DFT results

Calculations on the band of the C-O stretch of CO bonded to Ru (mixed with the C-O stretch of CO bonded to W; 2 modes per cell) at the reacting site after the step W(CO)5* → W(CO)4* + CO* (earlier: W(CO)6 dissociates at its bond to CO) on clean (0001) surface of ruthenium (1.0 nm² surface cell) with rev-vdW-DF2 (remark: not checked against measurements; the product may have lower forms) yield an I_IR per cell (E ⊥ surface) of 12 km/mol.

With rev-vdW-DF2, we obtain for an ordered monolayer of the amine C10H6F17N (R-NH2 → RNH2*, R = 1H,1H,2H,2H-perfluorodecyl) on bare θ-TaN(0001), ending in Ta (2.69 molecules per nm², 1 per cell) (remark: this kind of calculation missed its lab check; such changes were mostly too negative) a work function difference (coated minus uncoated) of -1.26 eV.

With r²SCAN, we obtain for an In atom (bonded to 6 O; to 5 O without the defect; 2.85 Å from the defect) at interstitial H (charge -1; as a hydroxyl; nearest metals Ga at 2.4 Å, Zn at 2.4 Å, In at 2.5 Å, In at 2.8 Å and Ga at 3.3 Å) in amorphous InGaZnO4 cooled from the melt at 3 K/ps (remark: such values missed their lab check, which had only other elements; a learned potential made the glass; it may ionize in a larger cell; metals trap two of the electrons, and in HSE06 such forms are almost never as stable as charge +1; includes a lasting rearrangement of the glass) a ¹¹⁵In NMR quadrupolar coupling parameter C_Q of -190 MHz and an EFG tensor asymmetry of 0.77.

Calculations on the reaction Cu(hfac)(vtms)* → Cu(CF3C(O)CC(CF3)O)(vtms)* + H* on Al-terminated θ-CuAl2(001) precovered with 21.9 Cu per nm² (1.83 nm² cell, hfac: hexafluoroacetylacetonate, vtms: vinyltrimethylsilane, SiC5H12) with r2SCAN+rVV10//rev-vdW-DF2 (remark: the same calculation in rev-vdW-DF2 missed its lab check on clean surfaces' barriers; the surface itself rearranges; counts from the reactant's rearranged layer; the top may be too high, as its layer is in a higher form than the reactant's; the layer is metastable) yield an apparent activation barrier, referenced to the gas-phase reactant of -1.15 eV.